Simulation summary

crystal  symmetry  theory  remark  formation energy [eV/atom]
triclinic YAl₅As₅Se  P1, no. 1  DFT-HSE06  -  -0.57
cubic La₂ScAlSe₆  Fm3̄m, no. 225  DFT-r2SCAN  -  -1.59
tetragonal BaRuO₄  I4₁/amd, no. 141  SCAN  doubtful: it includes the strain energy of another functional's geometry  -1.76
rhombohedral ordered Hg₀.₅Cd₀.₅S  R3m, no. 160  DFT-PBEsol  -  -0.40
monoclinic Mo₄ZrSTe₉  Cm, no. 8  DFT (LDA)  doubtful: it includes the strain energy of another functional's geometry  -0.38
Hf2TaTe6  C2/m  r2SCAN+rVV10  -  -0.76
cubic Ba₂TbSbO₆  Fm3̄m, no. 225  DFT-PBEsol  -  -2.79
rhombohedral CdAl₄P₄Te  R3m, no. 160  DFT-HSE06  -  -0.59
rhombohedral PbCdTe₂  R3m, no. 160  DFT-r2SCAN  -  -0.40
orthorhombic PdCuPSeS  Cmc2₁, no. 36  DFT-r2SCAN  -  -0.37
hexagonal U₂Zr  P6/mmm, no. 191  LDA+SOC  -  0.09
tetragonal Rh₈Au  I4/mmm, no. 139  SevenNet-l3i5 (machine-learned potential)  -  0.03